First-principles data

Q: What does DFT (LDA) give for the (110) indium(III) antimonide-I surface (13.8 Å thick) (remark: doubtful: it includes the strain energy of another functional's geometry)?
A: The surface energy is 0.5 J m⁻².

Q: What does DFT-PBEsol give for the (110) L21 SnFe2Ti surface (8.4 Å thick) (remark: doubtful)?
A: The surface energy is 2.3 J m⁻².

Q: What does rVV10 give for the (11-20) ordered Al0.5In0.5N surface (R-3m) (9.2 Å thick) (remark: doubtful: it includes the strain energy of another functional's geometry)?
A: The surface energy is 1.8 J m⁻².

Q: What does SevenNet-0 (machine-learned potential) give for the (11-20) ferroelectric LN surface (R3c) (7.7 Å thick)?
A: The surface energy is 0.9 J m⁻².

Q: What does DFT-PBE give for the (111) 3C-elemental silver surface (9.6 Å thick)?
A: The surface energy is 0.7 J m⁻².
When Ag (Fm-3m) is measured, the mean surface energy is 1.14 J/m² (crystal-vapor).

Q: What does MACE-MPA-0 (machine-learned potential) give for the (110) ordered Hf0.5Zr0.5N surface (P4/mmm) (4.5 Å thick)?
A: The surface energy is 1.4 J m⁻².

Q: What does revPBE give for the (100) surface of HfSiO4 (Pmn21) (4.5 Å film) (remark: doubtful: it includes the strain energy of another functional's geometry)?
A: The surface energy is 1.3 J m⁻².

Q: What does MACE-MPA-0 (machine-learned potential) give for the (11-20) ZnCuSTe surface (R3m) (3.8 Å thick)?
A: The surface energy is 0.3 J m⁻².

Task: estimate the PET-MAD-S 1.6 (machine-learned potential) result for the (010) V2Nb2CN3 surface (Cm) (4.6 Å thick).
Answer: surface energy 2.8 J m⁻²

Q: What does DFT-PBEsol give for the (010) surface of NbWGe2Si2 (Cm) (8.2 Å film)?
A: The surface energy is 2.5 J m⁻².

Task: estimate the WC result for the (001) surface of rutile SnO2 (P42/mnm) (8.0 Å film).
Answer: surface energy 2.0 J m⁻²

Q: What does DFT (LDA) give for the (10-10) PbMg5 surface (P-62m) (19.3 Å thick) (remark: doubtful: it includes the strain energy of another functional's geometry)?
A: The surface energy is 0.8 J m⁻².

Task: estimate the DFT-PBE result for the (101) surface of rutile GeO2 (P42/mnm) (4.8 Å film) (remark: doubtful: it includes the strain energy of another functional's geometry).
Answer: surface energy 1.3 J m⁻²

Q: What does PET-MAD-S 1.6 (machine-learned potential) give for the (110) SnInAu surface (I4mm) (9.3 Å thick)?
A: The surface energy is 0.4 J m⁻².

Task: estimate the PET-MAD-S 1.6+D3(BJ) (machine-learned potential) result for the (100) LiCsTeO4 surface (I-4) (6.0 Å thick).
Answer: surface energy 0.3 J m⁻²

Task: estimate the DFT (LDA) result for the (100) surface of PbCdTe2 (Pmn21) (6.8 Å film) (remark: doubtful: it includes the strain energy of another functional's geometry).
Answer: surface energy 0.5 J m⁻²

Task: estimate the DFT-PBE result for the (110) surface of B2 CoTi (Pm-3m) (12.7 Å film) (remark: doubtful).
Answer: surface energy 1.8 J m⁻²

Task: estimate the revPBE+D3(BJ) result for the (11-20) AlAg surface (P-6m2) (7.3 Å thick) (remark: doubtful: it includes the strain energy of another functional's geometry).
Answer: surface energy 1.7 J m⁻²

Q: What does r²SCAN+SOC give for the (10-10) surface of tantalum mononitride (TaN) (P-62m) (11.9 Å thick)?
A: The surface energy is 3.0 J m⁻².

Task: estimate the DFT-PBE result for the (010) surface of M-YTaO4 (C2/c) (11.1 Å film).
Answer: surface energy 1.2 J m⁻²

Q: What does MACE-MPA-0 (machine-learned potential) give for the (010) NbTi5 surface (Cm) (8.5 Å thick)?
A: The surface energy is 1.9 J m⁻².

Q: What does PBE+D3(BJ) give for the (0001) alpha-magnesium metal surface (10.3 Å thick) (remark: doubtful: it includes the strain energy of another functional's geometry)?
A: The surface energy is 0.8 J m⁻².
As measured, Mg (P63/mmc) has a mean surface energy of 0.79 J/m².

Task: estimate the DFT-PBEsol result for the (010) ordered NbW0.5Mo0.5 surface (Cmm2) (9.2 Å thick) (remark: doubtful: it includes the strain energy of another functional's geometry).
Answer: surface energy 3.0 J m⁻²

Q: What does rSCAN give for the (010) AlGa2NP2 surface (Cm) (7.3 Å thick) (remark: doubtful: it includes the strain energy of another functional's geometry)?
A: The surface energy is 0.9 J m⁻².

Task: estimate the r²SCAN+D3(BJ) result for the (100) SnRb2O2 surface (P212121) (11.8 Å thick).
Answer: surface energy 0.2 J m⁻²

Task: estimate the DFT-r2SCAN result for the (001) Co5Ru surface (P2/m) (18.6 Å thick) (remark: doubtful: it includes the strain energy of another functional's geometry).
Answer: surface energy 2.5 J m⁻²

Q: What does DFT-PBE give for the (110) half-Heusler hafnium nickel tin surface (F-43m) (4.3 Å thick)?
A: The surface energy is 1.7 J m⁻².

Q: What does non-SCC DFTB (tight binding) give for the (0001) alpha-quartz silicon dioxide surface (5.5 Å thick)?
A: The surface energy is 1.6 J m⁻².
In the lab, SiO2 (quartz, P3121) shows a mean surface energy of 0.78 J/m² (powder).

Q: What does DFT-r2SCAN give for the (010) SnCu2Ag surface (P21/m) (6.5 Å thick) (remark: doubtful: it includes the strain energy of another functional's geometry)?
A: The surface energy is 0.8 J m⁻².

Q: What does DFT-PBE give for the (0001) corundum-type titanium sesquioxide surface (R-3c) (9.3 Å thick) (remark: doubtful: it includes the strain energy of another functional's geometry)?
A: The surface energy is 1.6 J m⁻².

Q: What does r²SCAN+rVV10 give for the (11-20) CdPbSSe surface (P3m1) (8.1 Å thick) (remark: doubtful: it includes the strain energy of another functional's geometry)?
A: The surface energy is 0.5 J m⁻².

Q: What does DFT-PBEsol give for the (11-20) ordered PbS0.5Se0.5 surface (R-3m) (4.3 Å thick)?
A: The surface energy is 0.3 J m⁻².